Simulation summary

| formula | symmetry | case | method | remark | result |
|---|---|---|---|---|---|
| Ga2AlPAs2 | Imm2 | (010) surface, 7.9 Å film | DFT-PBEsol | - | E_vac − E_VBM 5.19 eV |
| Ca-Mg-Ni-In compound CaMgNi2In4 | No. 38 | (010) face, slab thickness = 6.3 Å | N12 | - | WF 3.45 eV |
| In2Sb2Se3Te3 | P1 | sheet, 1 layer | rVV10 | - | enthalpy of formation -0.18 eV atom⁻¹ |
| NaBGeO4(100) surface | No. 82 | slab thickness = 7.2 Å | LAK | doubtful: it includes the strain energy of another functional's geometry | surface energy 0.99 J m-2 |